1. monoclinic Ta₃Nb₃S₈ (Pm, No. 6): DFT-LDA density of states within about 0.4 eV of the Fermi level 0.430 states/eV per atom